Formula  Symmetry  Case  Functional  Result
orthorhombic CuLa₂CsSe₄(001) surface  Cmcm, orthorhombic  CsCuSe termination above Se, from the bulk band edges  r²SCAN+rVV10  electron affinity 3.0 eV
δ-SrSiO₃  -  Al_Si defect, atomic position 2i: 0.04, 0.02, 0.7  r²SCAN with HSE06 band edges  transition level above valence band (+1/0) 0.20 eV; transition level below conduction band (+1/0) 6.00 eV; transition level above valence band (0/-1) 1.29 eV; transition level below conduction band (0/-1) 4.90 eV